Simulation summary

Crystal	Space group	Functional	Lowest zone-center optical phonon frequency (negative if imaginary) [cm^-1]
LiHgSi12	P6/mmm	DFT-PBE	-162.3